Computed values

Calculations on manganese silicon nitride (space group No. 33) (spins alternating (001) planes) with HSE06 yield a theoretical smallest direct gap of 3.699 eV and a largest spin moment on one atom of 4.030 μB.